compound & symmetry & case & functional & remark & energy difference ΔE with respect to the Im3̄m ordered configuration [meV atom⁻¹] \\
\hline
intermetallic V₄MnMo₃ & P4/mmm, no. 123 & 50% unlike-species pairs, P4/mmm ordering & optB88-vdW & doubtful: it includes the strain energy of another functional's geometry & -3.044 \\
Pd4Mg3Al & P4/mmm & P4/mmm order with 33% unlike pairs & mBEEF & doubtful & -8.850 \\
intermetallic Ni₃AgIn₄ & P4/mmm, no. 123 & 33% unlike-species pairs, P4/mmm ordering & LDA & doubtful: it includes the strain energy of another functional's geometry & -30.23 \\